Simulation summary

Mg₂Cd (Fm3̄m)
functional: DFT-LDA
theoretical energy band gap: 0.0 eV

GeSiO₄ (I4̄)
functional: DFT (PBEsol)
average volume per atom: 15 Å³ per atom

zinc-blende GaAs (F-43m)
functional: DFT-LDA
bulk elastic modulus: 73 GPa
measured: bulk modulus = 75 GPa (cubic)

W6AlSiC4 (P-6m2), +2% uniaxial strain along [1-100]
functional: DFT (PBEsol)
theoretical energy band gap: 0.0 eV

Pt₂Pd₂GeSi₃ (Pm)
functional: rSCAN
density of electronic states g(E) within roughly 0.2 eV on either side of the Fermi level: 0.227 states/eV per atom

HfSc₂Fe (P4/mmm)
functional: PET-OMat-S (machine-learned potential)
G_Hill: 31.52 GPa
Hill Young's modulus EH: 83.79 GPa
stiffness matrix element C11: 149.9 GPa
stiffness matrix element C12: 54.41 GPa
stiffness matrix element C13: 55.78 GPa
stiffness matrix element C33: 110.8 GPa

HfW₂TiO₈ (Cmmm), -0.5% axial strain in the [001] direction
functional: r2SCAN meta-GGA
density of electronic states g(E) within roughly 0.4 eV on either side of the Fermi level: 0.376 states/eV per atom
E(ε) − E(0): 0.369 meV/atom
uniaxial stress (tension positive): -1.941 GPa

HfV₄S₅Se₅ (P3m1), P = 1 GPa
functional: PBE+D3(BJ)
relative volume change: -2.524 %